Simulation summary

Q: What does r2SCAN+rVV10 give for NiCoSe₂ [P-4m2, tetragonal]?
A: The total magnetic moment per atom is 0.0 μB/atom.

Q: What does r2SCAN+U give for CuNi₂F₆ [C2/m, monoclinic]?
A: The total magnetic moment per atom is 0.2 μB/atom.

Q: What does r2SCAN meta-GGA give for Zr₆PtGa [Pm-3, cubic]?
A: The total magnetic moment per atom is 0.1 μB/atom.

Task: estimate the r2SCAN+rVV10 result for K₂La₂PaSe₆ [C2/m, monoclinic].
Answer: total magnetic moment per atom 0.1 μB/atom

Q: What does r2SCAN+U+rVV10 give for MnGa₂Br₈ [C2/m, monoclinic]?
A: The total magnetic moment per atom is 0.0 μB/atom.

Q: What does r2SCAN meta-GGA give for Fe₂CoPd₃ [Cmmm, orthorhombic]?
A: The total magnetic moment per atom is 1.6 μB/atom.

Task: estimate the r2SCAN+U result for Tl₃Fe₂PaO₆ [P-3m1, trigonal].
Answer: total magnetic moment per atom 0.0 μB/atom

Q: What does r2SCAN meta-GGA give for Co₃Ga₂Ge₂ [Immm, orthorhombic]?
A: The total magnetic moment per atom is 0.2 μB/atom.

Task: estimate the r2SCAN+U+rVV10 result for Rb₂InTiBr₆ [P2₁/c, monoclinic].
Answer: total magnetic moment per atom 0.0 μB/atom

Q: What does r2SCAN meta-GGA give for Ag₂V₂O₇ [Fdd2, orthorhombic]?
A: The total magnetic moment per atom is 0.0 μB/atom.

Task: estimate the r2SCAN+U result for La₂NiGaO₆ [C2/m, monoclinic].
Answer: total magnetic moment per atom 0.1 μB/atom

Q: What does r2SCAN meta-GGA give for Mo2Mn3Co [R-3m]?
A: The total magnetic moment per atom is 0.4 μB/atom.

Q: What does r2SCAN meta-GGA give for InCr₂Se₄ [Fd-3m, cubic]?
A: The total magnetic moment per atom is 1.0 μB/atom.

Q: What does r2SCAN meta-GGA give for LaCo8Si5 [I4/mcm]?
A: The total magnetic moment per atom is 0.6 μB/atom.

Q: What does r2SCAN meta-GGA give for Hf₂Ta₅Fe₆ [R-3m, rhombohedral]?
A: The total magnetic moment per atom is 0.0 μB/atom.

Q: What does r2SCAN+rVV10 give for Cs2CaEuBi2 [P-4m2]?
A: The total magnetic moment per atom is 0.0 μB/atom.

Task: estimate the r2SCAN meta-GGA result for Sc6MoSb2 [P-62m].
Answer: total magnetic moment per atom 0.0 μB/atom

Task: estimate the r2SCAN+rVV10 result for Rb₂TlCeSe₄ [P2/m, monoclinic].
Answer: total magnetic moment per atom 0.0 μB/atom

Q: What does r2SCAN meta-GGA give for Co₂Ta₁₁Se₈ [Pnnm, orthorhombic]?
A: The total magnetic moment per atom is 0.0 μB/atom.

Task: estimate the r2SCAN meta-GGA result for Ba4LuIr3O12 [R-3m].
Answer: total magnetic moment per atom 0.0 μB/atom

Task: estimate the r2SCAN meta-GGA result for HfZr3Co4 [Pmmm].
Answer: total magnetic moment per atom 0.5 μB/atom

Task: estimate the r2SCAN meta-GGA result for Mn₂Pd₈Sb [C2/m, monoclinic].
Answer: total magnetic moment per atom 0.0 μB/atom

Q: What does r2SCAN+U give for Ra₃Fe₃TaSi₂O₁₄ [P321, trigonal]?
A: The total magnetic moment per atom is 0.2 μB/atom.

Q: What does r2SCAN meta-GGA give for YCr2Al20 [Fd-3m]?
A: The total magnetic moment per atom is 0.1 μB/atom.

Q: What does r2SCAN meta-GGA give for LaCoP₂ [P4/nmm, tetragonal]?
A: The total magnetic moment per atom is 0.0 μB/atom.

Task: estimate the r2SCAN+rVV10 result for Fr₂PaAt₆ [Fm-3m, cubic].
Answer: total magnetic moment per atom 0.0 μB/atom

Q: What does r2SCAN meta-GGA give for Sc₃Ti [P6₃/mmc, hexagonal]?
A: The total magnetic moment per atom is 0.0 μB/atom.

Q: What does r2SCAN meta-GGA give for Li₂Cu₂IrO₆ [C2/m, monoclinic]?
A: The total magnetic moment per atom is 0.0 μB/atom.

Q: What does r2SCAN meta-GGA give for Ti₇Bi₂ [P-62m, hexagonal]?
A: The total magnetic moment per atom is 0.0 μB/atom.

Q: What does r2SCAN+U give for MnZr(AsO₄)₂ [I-4m2, tetragonal]?
A: The total magnetic moment per atom is 0.0 μB/atom.

Q: What does r2SCAN+rVV10 give for InPu₂Cl₆ [P-31m, trigonal]?
A: The total magnetic moment per atom is 1.2 μB/atom.

Task: estimate the r2SCAN meta-GGA result for GdInTeO₆ [P312, trigonal].
Answer: total magnetic moment per atom 0.8 μB/atom